DFT results

1. InGe2Sb [I-42d]: r²SCAN+rVV10 net magnetization 0.00 μB per atom
2. YCu4In [P63mc]: DFT-r2SCAN mass density 8.20 g cm⁻³, decomposition energy (negative if stable) 21 meV per atom, cohesive energy (E_coh) 3.97 eV atom⁻¹, total density of states (TDOS) at E_F 0.10 per eV per atom
3. Na4Fe3OsO12 [P-1]: r²SCAN+U volume 10.6 Å^3/atom
4. TaCo [Pm-3m]: DFT-r2SCAN enthalpy of formation -0.21 eV atom⁻¹
5. Hf2NbO6 [P21/c]: DFT-r2SCAN volume 11.4 Å^3/atom
6. Ir4Ge3 [P2_1/m]: DFT-r2SCAN volume 15.6 Å^3/atom
7. LiFe3PdGa3Al2 [P4/nmm]: DFT-PBEsol volume 12.5 Å^3/atom
8. MgB12H9 [P-3m1]: DFT-HSE06 calculated energy gap 5.26 eV
9. V12Cu3Ga4AlN4 [R3], (02-21) surface: DFT-r2SCAN surface energy 2.52 J/m2
10. KF [Amm2]: DFT-r2SCAN mass density 1.66 g cm⁻³, cohesive energy (E_coh) 3.56 eV atom⁻¹ [observed: KF (Fm-3m): cohesive energy 735 kJ/mol (atomization energy of the solid, per formula unit); KF (NaCl type, Fm-3m): density 2.48 g/cm³ (293 K)]
11. MoRu3 [P6_3/mmc], (20-21) slab: DFT-r2SCAN vacuum work function 4.79 eV
12. YVCo3 [P-3m1]: DFT-r2SCAN enthalpy of formation -0.04 eV atom⁻¹
13. TiTa2Co9 [P-3m1], (10-11) slab: DFT-r2SCAN surface energy 2.76 J/m2
14. Ti2SiO6 [I-4]: r²SCAN+rVV10 calculated energy gap 2.66 eV
15. Li2CdGe [P6_3/mmc]: r²SCAN+D4 shear modulus 29 GPa, Young's modulus of elasticity 71 GPa
16. Gd3O4 [C2/m]: r²SCAN+rVV10 maximum local magnetic moment 6.86 μB, magnetization 0.00 T, E(lowest non-FM order) − E(FM) -11 meV per magnetic atom